[TM] Hf5AlPb2, (101)-oriented slab, thickness ~7 Å, Ge replacing the outermost Pb atoms: work function = 3.73 eV
[EAM (force field)] Pd2AuCu3 (P4/mmm), (110) surface, 4.3 Å film: surface energy = 1.39 J/m2
[GGA-PBEsol] AlB2-type TaB2 (P6/mmm), (10-11) surface, 12.4 Å film: work function = 4.50 eV; vs measured: TaB2 (P6/mmm): work function = 4.09 eV (298 K)
[GGA-PBEsol] Y2PTe (P63/mmc), Ta substituting for Y, 1 in 16: substitution energy = 2.99 eV